Crystal; Symmetry; Theory; Energy separation between the two highest valence bands [eV]
Sc₂Ba₂O₅; Pnma; DFT (r2SCAN); 0.00